Calculated properties

formula  symmetry  case  method  remark  result
Cd3S2Se  P-4m2  -  PET-OMat-S (machine-learned potential)  -  atomic volume 27.3 Å3/atom
BaIn2Sb  P4mm  -  DFT-PBEsol  -  bulk modulus K 33 GPa
chalcopyrite ZnGeSb2  I-42d  -1.5% (001) biaxial strain  DFT-r2SCAN  without LO-TO splitting  highest Γ-point phonon frequency 231 cm⁻¹
Cs2SeF4Cl2  I4/m  -  DFT-PBEsol  -  enthalpy of formation -1.96 eV per atom
CdHgVO4  Cm  -  DFT-r2SCAN  -  atomic volume 13.6 Å3/atom
AlIn2Te2S2  Cm  -  PET-OMAD-S (machine-learned potential)  -  lowest zone-centre optic mode frequency (negative when imaginary) 39.19 cm⁻¹
C40 CrSi2  P6222  -  PBEsol+DMFT  -  largest paramagnetic-state d-shell local moment at long times 0.044 μ_B; largest instantaneous d-shell magnetic moment 1.801 μ_B
Mg2NBr  R3m  -  DFT-PBEsol  -  static k value 17.9
KTlSe2  I4/mcm  -  r²SCAN+D3(BJ)  -  enthalpy of formation -0.83 eV per atom
Y2ZnGeO6  R3  -  r²SCAN+D3(BJ)-ATM  -  enthalpy of formation -2.84 eV per atom
In2Sc3N5  R3m  fixed Ga2Sc3N5 cell  DFT-HSE06  -  calculated smallest direct gap 2.911 eV
SrCo2CuO4  P4/mmm  -  DFT-PBEsol  doubtful: the cell and its end members may not have kept one structure  energy relative to the composition-weighted average of SrCu3O4 and SrCo3O4 in their P4/mmm forms 24.04 meV/atom
Ti3O  R-3c  -  vdW-DF2  -  mean density of states in a window of roughly ±0.2 eV centred on EF 0.689 states/eV per atom
TaSeS  P2/m  fixed PtSeS cell  rVV10  without LO-TO splitting  highest Γ-point phonon frequency 318 cm⁻¹
CdMg4O5  I-4m2  -  MACE-MPA-0 (machine-learned potential)  -  elastic tensor component C44 58.78 GPa; polycrystalline Poisson's ratio ν (Hill average) 0.331; longitudinal wave velocity of the polycrystalline aggregate 6.511 km s⁻¹; transverse wave speed cT in a polycrystalline solid 3.276 km s⁻¹; ΘD (elastic) 464.7 K
Na2TlPSe4  I-42m  at 4 GPa  DFT-r2SCAN  -  a 7.207 Å; c-axis lattice parameter 7.633 Å; crystal density 5.003 g/cc; mean NN distance 2.466 Å; shortest bond length from Tl to its first coordination sphere 3.256 Å; longest Tl–neighbour distance in the first coordination sphere 4.077 Å
Co3NiAl4  Im-3m  -  DFT-r2SCAN  -  mean density of states in a window of roughly ±0.2 eV centred on EF 0.355 states/eV per atom; degree of spin polarisation around EF 46.55 %; highest spin moment of any atom 0.650 μ_B
Sr2CN2BrI  Cm  -  optB86b-vdW  -  effective mass of electrons 0.41 m_e
In2Ga2P3Sb  Cmm2  -  DFT-r2SCAN  -  enthalpy of formation -0.32 eV per atom
Ba2CdH6  Fm-3m  -  r²SCAN+D3(BJ)  -  calculated smallest direct gap 2.139 eV
Pb3CdSe4  C2/m  -  DFT-r2SCAN  doubtful  mean clamped-ion dielectric constant 14.75; polarization-averaged long-wavelength refractive index 3.841
KNa2Sb  R3m  -  PET-MAD-S 1.6 (machine-learned potential)  -  lowest zone-centre optic mode frequency (negative when imaginary) 65.66 cm⁻¹
TiNbRu2  P4/mmm  -  OFR2  -  enthalpy of formation -0.48 eV per atom
FeIr2  P-3m1  -  HISS  -  calculated band gap Eg 0.00 eV